{"formula": "PbCO3", "sg": "P213", "xc": "r²SCAN", "D_calc [g/cm³]": 6.25, "formation energy with respect to competing phases [meV/atom]": 54, "cohesive energy [eV atom⁻¹]": 5.23, "measured": "PbCO3 (Pnma): cohesive energy = 2358.3 kJ/mol (298 K); PbCO3 (cerussite, Pnma): density = 6.58 g/cm³"}
{"formula": "Cs2AgTaS4", "sg": "Fddd", "xc": "PBE", "D_calc [g/cm³]": 4.10, "formation energy with respect to competing phases [meV/atom]": -44, "cohesive energy [eV atom⁻¹]": 4.15}
{"formula": "CaMnGe", "sg": "P4/nmm", "xc": "PBE", "D_calc [g/cm³]": 4.43, "formation energy with respect to competing phases [meV/atom]": 37, "cohesive energy [eV atom⁻¹]": 3.59, "total DOS at the Fermi energy [per eV per atom]": 0.17}
{"formula": "MgPdBr6", "sg": "C2", "xc": "r2SCAN+rVV10", "D_calc [g/cm³]": 4.59, "formation energy with respect to competing phases [meV/atom]": -11, "cohesive energy [eV atom⁻¹]": 2.72}
{"formula": "MgBe2TeO6", "sg": "Pc", "xc": "r²SCAN", "D_calc [g/cm³]": 4.45, "cohesive energy [eV atom⁻¹]": 5.04}
{"formula": "Cr(SO4)F", "sg": "I-4", "xc": "r²SCAN", "D_calc [g/cm³]": 3.80, "formation energy with respect to competing phases [meV/atom]": 41, "cohesive energy [eV atom⁻¹]": 4.63}
{"formula": "MnCl3", "sg": "R3", "xc": "r2SCAN+rVV10", "D_calc [g/cm³]": 2.94, "cohesive energy [eV atom⁻¹]": 3.23}
{"formula": "LaBi2O4Cl", "sg": "P4/mmm", "xc": "r2SCAN+rVV10", "D_calc [g/cm³]": 7.76, "formation energy with respect to competing phases [meV/atom]": -45, "cohesive energy [eV atom⁻¹]": 5.00}
{"formula": "KDy2NiO5", "sg": "Immm", "xc": "r2SCAN+U", "D_calc [g/cm³]": 7.10, "formation energy with respect to competing phases [meV/atom]": 22, "total DOS at the Fermi energy [per eV per atom]": 0.27}
{"formula": "YbHF", "sg": "P4/nmm", "xc": "r²SCAN", "D_calc [g/cm³]": 8.33, "formation energy with respect to competing phases [meV/atom]": 69, "cohesive energy [eV atom⁻¹]": 4.04}
{"formula": "CaCuN", "sg": "P4/mmm", "xc": "r²SCAN", "D_calc [g/cm³]": 4.26, "cohesive energy [eV atom⁻¹]": 4.16, "total DOS at the Fermi energy [per eV per atom]": 0.151}
{"formula": "La2MgFeO6", "sg": "I4/m", "xc": "PBE", "D_calc [g/cm³]": 6.44, "formation energy with respect to competing phases [meV/atom]": 6, "cohesive energy [eV atom⁻¹]": 6.03, "total DOS at the Fermi energy [per eV per atom]": 0.65}